DFT results

C<sub>18</sub>H<sub>20</sub>Cd<sub>2</sub>N<sub>10</sub>O<sub>12</sub> (#2)
functional: r2SCAN+rVV10
energy separation ΔE to the next valence band: 0.05 eV

C<sub>10</sub>H<sub>6</sub>F<sub>4</sub>O<sub>4</sub> (#14)
functional: r2SCAN+rVV10
energy separation ΔE to the next valence band: 0.00 eV

erbium cobaltite (#62)
functional: r2SCAN+U
energy separation ΔE to the next valence band: 0.00 eV

Li<sub>5</sub>NbO<sub>5</sub> (#15)
functional: r²SCAN
energy separation ΔE to the next valence band: 0.00 eV

C9H11AlO2S (P-1)
functional: r2SCAN+rVV10
energy separation ΔE to the next valence band: 0.01 eV

Al<sub>2</sub>SnO<sub>4</sub> (#40)
functional: r²SCAN
energy separation ΔE to the next valence band: 0.04 eV

C<sub>13</sub>H<sub>15</sub>NO (#2)
functional: r2SCAN+rVV10
energy separation ΔE to the next valence band: 0.01 eV

CaPb<sub>2</sub>Br<sub>6</sub> (#166)
functional: r2SCAN+rVV10
energy separation ΔE to the next valence band: 0.08 eV

LiVTe<sub>3</sub>O<sub>12</sub> (#3)
functional: r²SCAN
energy separation ΔE to the next valence band: 0.23 eV

ordered BaSe<sub>0.5</sub>S<sub>0.5</sub> (#160)
functional: r2SCAN+rVV10
energy separation ΔE to the next valence band: 0.11 eV

RbLiLa<sub>2</sub>Se<sub>4</sub> (#63)
functional: r2SCAN+rVV10
energy separation ΔE to the next valence band: 0.00 eV

C<sub>12</sub>H<sub>7</sub>CuN<sub>6</sub>O<sub>2</sub> (#4)
functional: r2SCAN+rVV10
energy separation ΔE to the next valence band: 0.00 eV

K<sub>2</sub>AgAuS<sub>2</sub> (#12)
functional: r2SCAN+rVV10
energy separation ΔE to the next valence band: 0.21 eV

C<sub>5</sub>H<sub>6</sub>Br<sub>2</sub>S<sub>5</sub> (#2)
functional: r2SCAN+rVV10
energy separation ΔE to the next valence band: 0.22 eV

AgAl<sub>2</sub>Te<sub>3</sub>I (#8)
functional: r2SCAN+rVV10
energy separation ΔE to the next valence band: 0.52 eV

LaAcMgO<sub>4</sub> (#63)
functional: r²SCAN
energy separation ΔE to the next valence band: 0.13 eV

cubic tungsten trioxide
functional: r²SCAN
energy separation ΔE to the next valence band: 0.00 eV

cesium guanidinate (#62)
functional: r2SCAN+rVV10
energy separation ΔE to the next valence band: 0.04 eV

CeHf<sub>3</sub>O<sub>8</sub> (#1)
functional: r²SCAN
energy separation ΔE to the next valence band: 0.10 eV

CsIrO<sub>4</sub> (#15)
functional: r²SCAN
energy separation ΔE to the next valence band: 0.00 eV

NaLi<sub>3</sub>Ti<sub>2</sub>O<sub>6</sub> (#12)
functional: r²SCAN
energy separation ΔE to the next valence band: 0.00 eV

TmMo2SbO9 (C2/c)
functional: r²SCAN
energy separation ΔE to the next valence band: 0.00 eV

Rb<sub>6</sub>MgS<sub>4</sub> (#186)
functional: r2SCAN+rVV10
energy separation ΔE to the next valence band: 0.07 eV

TlMgPS<sub>4</sub> (#11)
functional: r²SCAN
energy separation ΔE to the next valence band: 0.06 eV